Simulation summary

## β-silicon nitride (P6_3/m)
PW91 results
computed VBM–CBM gap: 4.12 eV
experiment: Si3N4 (amorphous): band gap = 5.0 eV (stoichiometric)

## Ge1 Sn1 (P6_3mc), under biaxial strain of +2.4% in the (11-20) plane
PBE results
computed VBM–CBM gap: 0.00 eV

## zinc-blende gallium arsenide, under biaxial strain of -1.6% in the (001) plane
PBEsol results
computed VBM–CBM gap: 0.16 eV
experiment: unstrained GaAs (F-43m): band gap = 1.42 eV (300 K)

## In1 Pr1 Pt4 (F-43m), under biaxial strain of +1% in the (001) plane
PBEsol results
computed VBM–CBM gap: 0.00 eV